rhombohedral Mg₂TiGeO₆ in R3, ε_biax = -2% in the (0001) plane | DFT-LDA | computed smallest valence-to-conduction band gap at the same k-point: 3.423 eV
monoclinic TaSbO₅ in P2/m, ε_biax = +2.4% in the (001) plane | GGA-PBE | mean atomic volume: 14.5 Å³ per atom
pyrite-type PdSe₂, uniaxial strain ε = -2.4% along [110] | GGA-PBE | D(E) averaged from about 0.4 eV below to about 0.4 eV above E_F: 0.577 states/eV per atom
tetragonal RbSn₂PCl₆ in P4/mmm | PET-OMAD-S (machine-learned potential) | heat of formation: -0.60 eV atom⁻¹
tetragonal lanthanum bismuth gallium oxide LaBiGa₂O₆ in P4/mmm, at 12 gigapascals | GGA-PBE (remark: doubtful) | average electron effective mass: 0.43 m_0
tetragonal Ce₂AsN₂ in I4/mmm, at 2 gigapascals | r²SCAN (remark: doubtful) | D(E) averaged from about 0.2 eV below to about 0.2 eV above E_F: 0.445 states/eV per atom
trigonal Al₅BN₆ in P3m1 | r²SCAN | average electron effective mass: 0.36 m_0
trigonal titanium lead carbide TiPb₂C₃ in P3m1 | MACE-MPA-0 (machine-learned potential) (remark: without LO-TO splitting) | ω_max(Γ): 1067 cm^-1
hexagonal intermetallic ReRu₃ in P6₃/mmc, ε_biax = +0.75% in the (101̄0) plane | GGA-PBEsol | mean atomic volume: 13.7 Å³ per atom
rhombohedral ordered SnS₀.₄Se₀.₆ in R3̄m, -3% axial strain along [100] at fixed cross-section | GGA-PBE | mean nearest-neighbor separation: 2.909 Å | shortest bond length from Se to its first coordination sphere: 2.964 Å | maximum distance from Se to its first-shell neighbors: 3.004 Å
rhombohedral ordered Hg₀.₅Mg₀.₅CO₃ in R3̄ | GGA-PBE | computed smallest valence-to-conduction band gap at the same k-point: 2.794 eV
A15 Mo₃Ga in Pm3̄n, +1.5% axial strain along [001] at fixed cross-section | r²SCAN | D(E) averaged from about 0.2 eV below to about 0.2 eV above E_F: 0.435 states/eV per atom | strain energy: 4.350 meV per atom | σ (uniaxial, tension positive): 6.373 GPa
orthorhombic Cd₃Se₂Te in Cmc2₁, uniaxial strain ε = -3.6% along [100] | r²SCAN | computed band gap E_g: 1.00 eV
rock-salt HfN in Fm-3m | GGA-PBE (remark: without LO-TO splitting) | ω_max(Γ): 480 cm^-1
hexagonal palladium ruthenium nickel germanide Pd₂RuNiGe₂ in P6̄m2 | MACE-MPA-0 (machine-learned potential) | lowest zone-center optical phonon frequency (negative if imaginary): 37.32 cm^-1
orthorhombic tungsten cobalt platinum phosphide W₂CoPtP₂ in Pmn2₁, ε_biax = -0.5% in the (001) plane | PET-MAD-S 1.6 (machine-learned potential) | mean atomic volume: 13.2 Å³ per atom